First-principles data

r2SCAN run on HoPdGa2 (Cmcm) finished: occupation n_4p per Ga atom = 2.2, centre of gravity of the occupied Ga 4p states with respect to the Fermi energy = -2.92 eV
r2SCAN+rVV10 run on C8H14O2N2 (P-1) finished: occupation n_2p per C atom = 2.7, mean energy of the filled carbon 2p states measured from the valence band edge = -4.62 eV, occupation n_1s per H atom = 0.6, mean energy of the filled hydrogen 1s states measured from the valence band edge = -4.67 eV, occupation n_2p per O atom = 4.7, mean energy of the filled oxygen 2p states measured from the valence band edge = -2.70 eV
r2SCAN+rVV10 shifted to the HSE06 gap run on PbCl4 (C2/c) finished: photon energy hν at the 1 per micron onset of direct absorption = 2.94 eV, calculated E_onset − E_g = 0.01 eV, photon energy hν at the 10 per micron onset of direct absorption = 3.19 eV, direct optical absorption coefficient α at λ = 589 nm = 0.00 per μm, maximum theoretical PV efficiency for a 0.5-micrometer-thick absorber (direct absorption only) = 5.2 %
r2SCAN run on CaNF (C2/m) finished: average Bader volume of Ca = 12.0 Å³, average Bader volume of N = 13.5 Å³, average Bader volume of F = 15.3 Å³